First-principles data

## GaScGe₂ (I4/mmm)
r2SCAN meta-GGA results
resistivity × MFP, worst axis: 14.5 ×10⁻¹⁶ Ω m²

## ScZn2Al2 (I4/mmm)
r2SCAN meta-GGA results
resistivity × MFP, worst axis: 38.1 ×10⁻¹⁶ Ω m²

## CoFe (P4mm)
r2SCAN meta-GGA results
resistivity × MFP, worst axis: 12.2 ×10⁻¹⁶ Ω m²
degree of transport spin polarisation: 87 %

## Ga₄LaCa₂ (Immm)
r2SCAN meta-GGA results
resistivity × MFP, worst axis: 69.5 ×10⁻¹⁶ Ω m²

## Ba2Au6GaBi (C2/m)
r2SCAN meta-GGA results
resistivity × MFP, worst axis: 45.5 ×10⁻¹⁶ Ω m²

## Be₄Cu₃Co (P4/mmm)
r2SCAN meta-GGA results
resistivity × MFP, worst axis: 15.8 ×10⁻¹⁶ Ω m²

## Cu₄Hf₃Si₂ (P6̄2m)
r2SCAN meta-GGA results
resistivity × MFP, worst axis: 27.6 ×10⁻¹⁶ Ω m²

## YNbNi (Pmmn)
r2SCAN meta-GGA results
resistivity × MFP, worst axis: 47.2 ×10⁻¹⁶ Ω m²